Calculated properties

Within LAK on r²SCAN geometries, an In atom (bonded to 5 O; to 6 O without the defect; 2.43 Å from the defect) at interstitial H (charge -1; as a hydroxyl; nearest metals Ga at 2.3 Å, In at 2.4 Å, Ga at 2.6 Å, In at 2.6 Å and In at 3.4 Å) in a-InGaO (In:Ga = 3:1) (remark: such values missed their lab check, which had only other elements; a learned potential made the glass; it may ionize in a larger cell; metals trap two of the electrons, and in HSE06 such forms are almost never as stable as charge +1) is found to have a ¹¹⁵In nuclear quadrupole coupling constant (C_Q) of 310 MHz. Within r2SCAN, an In atom (bonded to 6 O; 2.69 Å from the defect) at an O vacancy (charge +2; the missing O was bonded to 4 In; nearest metals In at 2.2 Å, In at 2.4 Å, In at 2.7 Å, In at 2.8 Å and In at 3.5 Å) in amorphous In-Ga-Zn oxide (In:Ga:Zn = 10:1:1) (remark: such values missed their lab check, which had only other elements; a learned potential made the glass) is found to have a ¹¹⁵In nuclear quadrupole coupling constant (C_Q) of -132 MHz and an asymmetry η_Q of the quadrupole coupling tensor of 0.51. Within HSE06 on r²SCAN geometries, an In atom (bonded to 5 O; to 6 O without the defect; 4.00 Å from the defect) at an O vacancy (charge 0; the missing O was bonded to 2 In, 1 Ga and 1 Zn; nearest metals Zn at 1.7 Å, Ga at 2.0 Å, In at 2.4 Å, In at 2.6 Å and Ga at 3.2 Å) in amorphous indium gallium zinc oxide with an atomic ratio of In:Ga:Zn = 4:1:1 (remark: such values missed their lab check, which had only other elements; a learned potential made the glass) is found to have a ¹¹⁵In nuclear quadrupole coupling constant (C_Q) of 245 MHz. An In atom (bonded to 6 O; to 5 O without the defect; 3.71 Å from the defect) at interstitial H (charge -1; as a hydroxyl; nearest metals Ga at 2.1 Å, Ga at 2.3 Å, In at 2.4 Å, Zn at 2.7 Å and Zn at 3.2 Å) in amorphous In-Ga-Zn oxide (In:Ga:Zn = 2:3:1) was studied in LAK on r²SCAN geometries (remark: such values missed their lab check, which had only other elements; a learned potential made the glass; the structure isn't a minimum in HSE06; metals trap two of the electrons, and in HSE06 such forms are almost never as stable as charge +1; the sign means little, as η is near 1), where its ¹¹⁵In nuclear quadrupole coupling constant (C_Q) equals -232 MHz.